crystal  space group  case  theory  remark  result
HfSn₂Te₆  C2/m  -  rVV10  -  formation energy per atom -0.3 eV per atom
AlB₃PSb₃  R3m  -  DFT (PBEsol)  without LO-TO splitting  highest Γ-point phonon frequency 595 cm-1
Li2CdSnBr6  R3  +1.5% biaxial strain in the (10-10) plane  HSE06 hybrid DFT  -  calculated band-gap energy 3.2 eV
Cd₂Co₂Ge  P3̄m1  -  DFT (PBEsol)  -  lowest zone-center optical phonon frequency (negative if imaginary) 115.9 cm-1
Br₄InKRb₂  P2/m  -  DFT (PBEsol)  -  calculated minimum vertical band gap 3.022 eV
zinc iodide  P3̄m1  -  PET-MAD-S 1.6+D3(BJ) (machine-learned potential)  without LO-TO splitting  highest Γ-point phonon frequency 169 cm-1
AlBP₂  P4̄m2  -  r2SCAN meta-GGA  -  lowest zone-center optical phonon frequency (negative if imaginary) 203.6 cm-1; average lattice thermal conductivity at room temperature 93.42 W m⁻¹ K⁻¹; κph(300 K) perpendicular to the c axis 99.31 W m⁻¹ K⁻¹; c-axis component of the lattice thermal conductivity tensor at room temperature 81.62 W m⁻¹ K⁻¹; directionally averaged lattice thermal conductivity at room temperature without isotope scattering 94.89 W m⁻¹ K⁻¹
NaBrF4  I-4  -  r2SCAN meta-GGA  -  me* 2.14 m_e
LaSn₂Y  P4/mmm  -  r2SCAN meta-GGA  -  D_calc 6.709 g cm⁻³; ⟨dNN⟩ 3.205 angstrom; length of lattice vector a 4.064 angstrom; lattice parameter c 6.972 angstrom; mean distance d_avg of the 13 nearest atoms from the Sn site 3.546 angstrom
AlInO₆Y₂  Cm  -  r2SCAN meta-GGA  -  volume per atom 13 Å³/atom
CoGeTi  P6₃/mmc  -  BEEF-vdW  without LO-TO splitting  highest Γ-point phonon frequency 339 cm-1
NiPt₃W  Cm  -  DFT (PBEsol)  -  bulk modulus B 296 GPa
Pb₃S₆Sn₂Zn  C2/m  -  SevenNet-l3i5 (machine-learned potential)  -  bulk modulus B 20 GPa
IrTiZn₂  F4̄3m  -  r2SCAN meta-GGA  -  D_calc 10.79 g cm⁻³; ⟨dNN⟩ 2.646 angstrom; length of lattice vector a 6.111 angstrom; mean distance d_avg of the 8 nearest atoms from the Ir site 2.646 angstrom
InGaAl2Sb4  P-4m2  -  vdW-DF3-opt2  -  hole eff. mass (directional harmonic avg.) 0.061 m_e
GaN₃Sc₂  P2₁/m  -  r2SCAN meta-GGA  -  volume per atom 11 Å³/atom
IrNiRu  I4mm  -  rev-vdW-DF2  -  volume per atom 13 Å³/atom
rutile TiO2  P42/mnm  -  HSE06 hybrid DFT  -  lowest zone-center optical phonon frequency (negative if imaginary) 76.31 cm-1
CdBiO2I  I4mm  -  HSE06 hybrid DFT  -  formation energy per atom -1.0 eV per atom
Ti6AuTe2  P-62m  -  r2SCAN meta-GGA  -  D_calc 7.426 g cm⁻³; ⟨dNN⟩ 2.709 angstrom; length of lattice vector a 7.222 angstrom; lattice parameter c 3.660 angstrom; mean distance d_avg of the 6 nearest atoms from the Au site 2.581 angstrom
CuBiZrS4  Imma  at 2 GPa  r2SCAN meta-GGA  -  maximum first-shell bond length around zirconium 2.599 angstrom; change in cell volume -2.589 %
F₆FeMn  R3̄  -  DFT (PBEsol)  not the ground state  lowest zone-center optical phonon frequency (negative if imaginary) 21.20 cm-1
Al₂As₃Ga₂P  Fmm2  (001) in-plane biaxial strain of -0.75%  r2SCAN meta-GGA  -  lowest zone-center optical phonon frequency (negative if imaginary) 96.65 cm-1; mean electronic dielectric constant ε∞ 9.296; zero-frequency electronic refractive index (directional average) 3.049
Ru₄Ti  I4/m  -  DFT-LDA  -  calculated band-gap energy 0.0 eV
Ba₄O₃Te  Pm3̄m  -  r2SCAN meta-GGA  -  me* 0.45 m_e
CN₄Ta₄Ti  P3m1  -  DFT (PBEsol)  -  calculated band-gap energy 0.0 eV
ZnMg3SeTe3  Pmm2  -  HSE06 hybrid DFT  -  calculated band-gap energy 2.5 eV
ordered In₀.₂₅Al₀.₇₅N  Amm2  -  HISS  -  calculated band-gap energy 4.0 eV
InLaLi₂Te₄  P2/m  -  DFT (PBEsol)  -  G_Hill 17.71 GPa; E_VRH 45.08 GPa; VRH Poisson's ratio 0.273; longitudinal wave velocity of the polycrystalline aggregate 3.150 km s⁻¹; shear sound speed (polycrystalline) 1.760 km s⁻¹; θD from elastic constants 191.6 K
BrC₂N₂Rb  C2/m  (001) in-plane biaxial strain of -2.25%  EV93  -  calculated minimum vertical band gap 5.563 eV
TiMoCN  P-3m1  -  DFT (PBEsol)  -  bulk modulus B 319 GPa
AuO₂Rh  P6₃/mmc  -  RPA@r2SCAN  -  formation energy per atom -0.6 eV per atom